Calculated properties

1. intralayer interstitial Cu in free-standing monolayer PtSe$_{2}$ (1T phase): hybrid DFT (HSE06) (remark: the same atoms are lower as another defect; not checked against measurements) binding energy of the free neutral atom to the sheet (positive if bound) 0.94 eV
2. adatom of Cl on free-standing monolayer ZrNCl (β): rev-vdW-DF2 (remark: not checked against measurements) binding energy of the free neutral atom to the sheet (positive if bound) 0.37 eV